Calculated properties

## O6TeW (Imma)
G0W0@HSE06 results
minimum direct G0W0 band gap (HSE06 starting point): 4.93 eV
E_g^dir − E_g (HSE06+G0W0): 0.37 eV

## Au5FGe3 (P1)
r2SCAN results
mean atomic volume: 18.9 A^3/atom

## MnAs2 (Pnnm)
PBEsol results
theoretical density: 7.40 g cm⁻³
formation energy with respect to competing phases: -24 meV/atom
D(E_F): 0.38 per eV per atom

## Nb2O3V (P4mm), double counting: following, bands: r2scan, kelvin: 600
r²SCAN+DMFT at 600 K, paramagnetic results
E_g (DMFT, paramagnetic): 0.0 eV
DMFT persistent local moment: 1.69 μ_B
instantaneous local moment (DFT+DMFT): 2.27 μ_B